At the PBEsol level, Be4IrIn (#216) shows a Hill-averaged shear modulus G_H of 110.0 GPa, an E_VRH of 273.2 GPa, a single-crystal elastic constant C11 of 328.8 GPa, a single-crystal elastic constant C12 of 100.3 GPa and a single-crystal elastic constant C44 of 107.2 GPa.
At the r2SCAN level, TiFeNiSi2 (I-4m2) (remark: without LO-TO splitting) shows an ω_max(Γ) of 556 1/cm.
At the HSE06 level, MgHfIrAl (#216) shows a ΔE_f of -0.61 eV/atom.
According to r2SCAN, Co3Ni (Pm-3m) (at 1.5 GPa) has a minimum optical phonon frequency ω_min at the Γ point (imaginary modes negative) of 189.7 1/cm.
At the PBEsol level, BeZn2Se3 (P3m1) shows a ΔE_f of -0.68 eV/atom.
According to LDA, ordered In0.2Al0.8N (#160) has a mean atomic volume of 11.1 Å^3/atom.
According to PBEsol, KInO2 (#194) has a bulk elastic modulus of 96 GPa.
According to PET-MAD-S 1.6 (machine-learned potential), Ca2CN2F2 (#164) has a single-crystal elastic constant C44 of 12.04 GPa, a Poisson's ratio from the Hill-averaged bulk and shear moduli of 0.377, a longitudinal acoustic velocity (polycrystalline average) of 6.287 km/s, a S-wave velocity of the polycrystalline material of 2.794 km/s and a θ_D^el of 387.2 K.
According to HSE06, ordered In0.4Ga0.4Al0.2As (#119) has a calculated band gap of 1.04 eV.
According to GFN1-xTB (tight binding), GeSi3 (Pmmn) has a minimum optical phonon frequency ω_min at the Γ point (imaginary modes negative) of 82.26 1/cm.
According to PET-MAD-S 1.6 (machine-learned potential), dimolybdenum carbide (#164) has a ΔE_f of -0.09 eV/atom. When Mo2C (hexagonal, P63/mmc) is measured, the formation enthalpy is -11 kcal/mol.
At the LDA level, HfMnCuRh (#216) shows a mean atomic volume of 14.4 Å^3/atom.
At the PET-OMat-S+D3(BJ) (machine-learned potential) level, Ga4Te3Se (P3m1) (at 4.5 GPa) shows a mean atomic volume of 25.5 Å^3/atom.
At the rVV10 level, HfSnPt2Se8 (#10) (+1.2% uniaxial strain along [100]) shows a strain energy of 0.896 meV per atom and a stress along the uniaxial loading direction (positive for tension) of 0.945 GPa.
According to HSE06, Ta2TiC3 (#129) has a DOS near E_F (about ±0.4 eV) of 0.228 states/eV per atom.
At the PET-OMat-S (machine-learned potential) level, MgCoNi2C (#123) shows a mean atomic volume of 10.9 Å^3/atom.